First-principles data

Within PW6B95-D3(BJ)//ωB97X-D3(BJ), the bimolecular gas-phase exchange Al(CH3)2Cl + SiH2Cl2 → AlH(CH3)Cl + SiHCl2CH3 (remark: not checked against measurements) is found to have an activation enthalpy ΔH‡ at 298 K for the singlet pathway from isolated reactants of 69.0 kJ/mol.